Simulation summary

According to GGA-PBEsol, Pt substituting for Ir in NaPbIrH6 (space group F-43m) (1 in 4) has a substitutional energy of 1.13 eV.